First-principles data

β-copper tetraiodomercurate, +1.5% uniaxial strain along [001] | GFN1-xTB (tight binding) | energy relative to the unstrained cell 0.507 meV/atom | uniaxial stress, positive in tension 0.325 GPa
ordered In$_{0.2}$Ga$_{0.6}$Al$_{0.2}$Sb in R3m, #160, +2% biaxial strain in the (0001) plane, other dimensions held | PET-OMat-S (machine-learned potential) | energy relative to the unstrained cell 7.642 meV/atom | mean in-plane stress, positive in tension 1.893 GPa
SnSTe in I2$_1$2$_1$2$_1$, #24, -3% uniaxial strain along [100] | SevenNet-l3i5+D3(BJ) (machine-learned potential) (remark: doubtful: it relaxed to a cell whose proportions differ from the given one's by over 8%) | energy relative to the unstrained cell 1.487 meV/atom | uniaxial stress, positive in tension -0.449 GPa
ScIn2N3 in P-3m1, -1% biaxial strain in the (0001) plane | PET-OMat-S+D3(BJ) (machine-learned potential) | energy relative to the unstrained cell 3.113 meV/atom | mean in-plane stress, positive in tension -4.143 GPa
Al$_3$YO$_6$ in R3, #146, +2.25% uniaxial strain along [0001] | PBEsol | energy relative to the unstrained cell 4.091 meV/atom | uniaxial stress, positive in tension 6.049 GPa
GaIn$_2$P$_3$ in I-4m2, #119, -2.25% biaxial strain in the (001) plane | PBEsol | energy relative to the unstrained cell 8.057 meV/atom | mean in-plane stress, positive in tension -2.460 GPa
ordered InAs$_{0.4}$Sb$_{0.6}$ in Imm2, #44, -4.5% biaxial strain in the (001) plane, other dimensions held | PET-OMat-S (machine-learned potential) | energy relative to the unstrained cell 42.65 meV/atom | mean in-plane stress, positive in tension -5.035 GPa
ordered Ga$_{0.5}$Al$_{0.5}$As$_{0.5}$Sb$_{0.5}$ in Pmm2, #25, -1.6% biaxial strain in the (001) plane | SG4 | energy relative to the unstrained cell 4.062 meV/atom | mean in-plane stress, positive in tension -1.571 GPa
Pb2Ti3O8 in C2/m, +1% biaxial strain in the (010) plane | r²SCAN | energy relative to the unstrained cell 1.156 meV/atom | mean in-plane stress, positive in tension 1.325 GPa
Zn2Hg4Se5Te in P3m1, +1% biaxial strain in the (10-10) plane | r²SCAN | energy relative to the unstrained cell 1.184 meV/atom | mean in-plane stress, positive in tension 0.714 GPa
Zr$_2$Lu$_3$YP$_6$ in Amm2, #38, -0.75% biaxial strain in the (010) plane | PET-OMAD-S (machine-learned potential) | energy relative to the unstrained cell 1.859 meV/atom | mean in-plane stress, positive in tension -2.047 GPa
Sn$_2$Pb$_3$S$_4$Se in R3m, #160, +0.8% biaxial strain in the (0001) plane | LDA | energy relative to the unstrained cell 0.849 meV/atom | mean in-plane stress, positive in tension 0.709 GPa